Calculated properties

| Compound | System | Method | Remark | Result |
|---|---|---|---|---|
| substitutional N on an O site near the amorphous HfO2/amorphous InGa3Zn2O8 interface | 6.4 Å into the amorphous InGa3Zn2O8 from interface 1, at a site bonded to 2 Ga + 1 In | DFT-HSE06 | one site in one model; this method missed its lab check | transition level above valence band of amorphous InGa3Zn2O8 (+1/0) 1.62 eV; transition level below conduction band of amorphous InGa3Zn2O8 (+1/0) 1.24 eV; transition level above valence band of amorphous HfO2 (+1/0) 1.25 eV; transition level below conduction band of amorphous HfO2 (+1/0) 4.30 eV; transition level above valence band of amorphous InGa3Zn2O8 (0/-1) 1.75 eV; transition level below conduction band of amorphous InGa3Zn2O8 (0/-1) 1.11 eV |
| interstitial O near the a-Al2O3/a-InGa3Zn2O8 interface | 4.4 Å into the amorphous InGa3Zn2O8 from interface 1, bonded to 1 In + 2 O at charge +2, bonded to 1 Ga + 1 In + 1 Zn at charge -2 | DFT-HSE06 | one site in one model; a metastable level; the defect moves or rebonds away from this site; its depth differs with its charge; this method missed its lab check | transition level above valence band of amorphous InGa3Zn2O8 (-1/-2) 1.24 eV; transition level below conduction band of amorphous InGa3Zn2O8 (-1/-2) 1.62 eV; transition level above valence band of amorphous Al2O3 (-1/-2) 1.01 eV; transition level below conduction band of amorphous Al2O3 (-1/-2) 4.43 eV |